First-principles data

| Formula | Case | Method | Remark | Result |
|---|---|---|---|---|
| a free-standing (100) film of 6 cation layers cut from polar orthorhombic (Pca21) ZrO2 | polar axis c, with 1 × (O replaced by 2 F) on each face per 26 Å² cell | r2SCAN+rVV10 | not checked against measurements | effective coordination number in cation layer 1 (counted from the surface, mean of both faces) 6.0; effective coordination number in cation layer 2 (counted from the surface, mean of both faces) 6.6; effective coordination number in cation layer 3 (counted from the surface, mean of both faces) 6.7 |
| a free-standing (100) film of 8 cation layers cut from tetragonal (P42/nmc) HfO2 | indexed on a 3.6 × 3.6 × 5.2 Å cell, with 3 × (O replaced by NH) on each face per 37 Å² cell | r2SCAN+rVV10 | not checked against measurements; it may have no barrier to the lower form; only metastable | effective coordination number in cation layer 1 (counted from the surface, mean of both faces) 5.6; effective coordination number in cation layer 2 (counted from the surface, mean of both faces) 6.6; effective coordination number in cation layer 3 (counted from the surface, mean of both faces) 7.0; effective coordination number in cation layer 4 (counted from the surface, mean of both faces) 6.8 |
| free-standing (-111) slab of monoclinic (P21/c) Hf₀.₅Zr₀.₅O₂ with 2 cation layers | Hf and Zr in alternate planes, with 4 H2O taken up on each face per 44 Å² cell | r2SCAN+rVV10 | not checked against measurements | effective coordination number in cation layer 1 (counted from the surface, mean of both faces) 6.7 |